DFT results

hybrid DFT (HSE06) run on wurtzite AlN, substitutional Ge on the Al site adjacent to substitutional Y on the Al site finished: net spin moment (charge +1) = 0 μB
hybrid DFT (HSE06) run on HfZrO4 (space group Pc, no. 7), substitutional Ga on the Hf site adjacent to substitutional Ta on the Hf site, atomically ordered alloy (remark: some electrons of Ga_Hf–Ta_Hf(-5) may be the host's own; Ga_Hf–Ta_Hf(-5) may not be converged; the host may rearrange around Ga_Hf–Ta_Hf(-5)) finished: net spin moment (charge -5) = 1 μB
hybrid DFT (HSE06) run on monoclinic ZrO2 (space group P21/c, no. 14), substitutional Mg on the Zr site adjacent to substitutional Ti on the Zr site finished: net spin moment (charge 0) = 0 μB, net spin moment (charge -2) = 0 μB, net spin moment (charge -3) = 1 μB
hybrid DFT (HSE06) run on monoclinic HfO2, substitutional Lu on the Hf site adjacent to the Li interstitial (remark: some electrons of Lu_Hf–Li_i(-1) may be the host's own) finished: net spin moment (charge -1) = 1 μB
hybrid DFT (HSE06) run on CuAu-I ordered InGaAs2 (space group P-4m2), Be on Ga's site next to Si on In's site, an ordered alloy finished: net spin moment (charge 0) = 0 μB
hybrid DFT (HSE06) run on 2H-WSe2, substitutional Mo on the W site adjacent to substitutional O on the Se site finished: net spin moment (charge 0) = 0 μB
hybrid DFT (HSE06) run on β-Si3N4 (space group P63/m), Al on Si's site next to Ge on Si's site finished: net spin moment (charge 0) = 1 μB, net spin moment (charge -1) = 0 μB
hybrid DFT (HSE06) run on low quartz (SiO2), substitutional F on the O site adjacent to an O vacancy finished: net spin moment (charge +1) = 0 μB, net spin moment (charge 0) = 1 μB, net spin moment (charge -1) = 0 μB